Simulation summary

Compound & Space group & Theory & Formation energy from the elements [eV atom⁻¹] & measured \\
\hline
Pb2CdB2O6 & P-3 & vdW-DF3-opt2 & -1.84 & - \\
K6PCl3 & R3 & r2SCAN+rVV10 & -1.42 & - \\
Rh4P5Te3 & R3 & r2SCAN & -0.55 & - \\
CdHF13As2 & P2_1/c & PBE0 & -2.18 & - \\
SnBa3H5 & R-3m & r2SCAN & -0.60 & - \\
1T-Nb2CS2 & - & rev-vdW-DF2 & -0.99 & - \\
TaO(AsO4) & P4/n & PBEsol & -2.06 & - \\
Pt6PrB2 & P6/mmm & r2SCAN & -0.69 & - \\
ZnF2 & P3121 & r2SCAN & -2.43 & ZnF2 (TiO2 type): formation enthalpy -764 kJ/mol \\
AlLiGeSe4 & I222 & r2SCAN+rVV10 & -0.77 & - \\
Ru5V2TiGe2 & R3m & r2SCAN & -0.51 & - \\
Ir2Re2B5 & P6_3/mmc & r2SCAN & -0.31 & - \\